First-principles data

rev-vdW-DF2 gives the reaction Pt(acac)2* → Pt(acac)* + acac* on Si-terminated PtSi(011) (axes b < a < c) (acac: acetylacetonate) (remark: this method missed its lab check; DFT didn't follow the whole path) an activation barrier from the adsorbed reactant of 0.20 eV and an energy of the transition state relative to the gas-phase reactant of -1.91 eV.
r2SCAN+rVV10//rev-vdW-DF2 gives the loss of one Si atom from adsorbed SiCH3 to the Ir(111) surface, leaving CH3* and Si* (remark: the same calculation in rev-vdW-DF2 missed its lab check) an activation barrier from the adsorbed reactant of 1.58 eV.
optB88-vdW//rev-vdW-DF2 predicts that the loss of one H atom from adsorbed Mo(OH) to the Mo(110) surface, leaving MoO* and H* (remark: the same calculation in rev-vdW-DF2 missed its lab check) has an activation barrier from the adsorbed reactant of 0.72 eV.
rev-vdW-DF2 predicts that Al(C2H5)3* dissociation to Al(C2H5)2* and C2H5* on the Al-terminated θ-CuAl2(001) surface at an acac precoverage of 2.2 nm⁻² (1.83 nm² cell, acac: acetylacetonate) (remark: this method missed its lab check on clean surfaces' barriers; the surface itself rearranges; the layer rearranges into a higher form than its reference, and a lower one may exist; the layer has a lower arrangement that the search missed; only an estimate, as no saddle converged) has an activation barrier from the adsorbed reactant of 0.53 eV.